With hybrid DFT (HSE06), we obtain for CsGaS$_2$-mC16 a computed bandgap of 4.1 eV. With DFT (PBEsol), we obtain for the BeCdSSe (11$\bar{2}$0) surface in R3m (film 7.7 angstroms in thickness) a computed bandgap of 2.3 eV.